Simulation summary

sodium calcium orthosilicate (space group I-42m) was studied in r2SCAN meta-GGA, where its average electron effective mass equals 0.47 m_0.
Li7TaO6 (space group R3) (+1.5% biaxial strain in the (0001) plane, other dimensions held) was studied in DFT (PBE) (remark: doubtful), where its average electron effective mass equals 2.54 m_0.
Within DFT-LDA, Cs2LiScCl6 (space group R-3m) is found to have an average electron effective mass of 2.00 m_0.
Within DFT (PBE), Pb2ZrHfO6 (space group P4/mmm) (in the unit cell of Pb2ZrTiO6) is found to have an average electron effective mass of 0.25 m_0.
A sheet of CdBr2 (on the lattice of HgBr2) was studied in DFT-LDA, where its average electron effective mass equals 0.43 m_0.
Within PBE+D3(BJ), In5Ga3Se6S2 (space group P3m1) is found to have an average electron effective mass of 0.10 m_0.
Within r2SCAN meta-GGA, MgZn6O7 (space group C2/m) (+2.4% strain applied along the [010] axis) is found to have an average electron effective mass of 0.23 m_0.
sodium hexafluorobismuthate (space group Fm-3m) (in the unit cell of NaSbF6) was studied in DFT (PBEsol), where its average electron effective mass equals 1.00 m_0.
Within DFT (PBE), silica (space group Ima2) (-1.6% equibiaxial strain in (001)) is found to have an average electron effective mass of 1.31 m_0. When SiO2 (amorphous) is measured, the electron mass is 0.5 m_e (film, tunnelling effective mass, thermally grown thin oxide, Fowler-Nordheim tunnelling).
orthorhombic perovskite lanthanum scandate (+2% equibiaxial strain in (001)) was studied in DFT (PBEsol), where its average electron effective mass equals 1.32 m_0.
In2ScAlO6 (space group Cm) (-3% uniaxial strain along [100]) was studied in DFT-LDA, where its average electron effective mass equals 0.29 m_0.
Within DFT (PBE), YAlO3 (space group R32) (-3% uniaxial strain along [0001], other dimensions held) is found to have an average electron effective mass of 0.52 m_0.